According to r2SCAN, the (111) surface of carbon in Fd-3m (film thickness: 4.1 Å, termination: H) has an ionization potential of 4.14 eV.